Co4YSb2 (P4_2/mnm) by PBE → formation energy from the elements -0.2 eV/atom
BaCsI3 (Pnma) by r2SCAN+D3(BJ) (remark: doubtful: it includes the strain energy of another functional's geometry) → formation energy from the elements -2.2 eV/atom
MoSiC2 (P3m1) by PET-OMat-S (machine-learned potential) → formation energy from the elements 0.2 eV/atom
GaInO3 II by r2SCAN → formation energy from the elements -2.0 eV/atom